| Crystal | Theory | Remark | Common logarithm of the rate constant of the back reaction in s⁻¹ per site, at 300 °C and unit coverages |
|---|---|---|---|
| transfer of the cyclic CCHCHCHCH ligand from adsorbed Mo(cyclo[CCHCHCHCH])(CO)2(NO) to the Mo(321) surface, giving Mo(CO)2(NO)* and cyclo[CCHCHCHCH]* | harmonic transition-state theory on rev-vdW-DF2 | this method missed its lab check on barriers | -2.6 |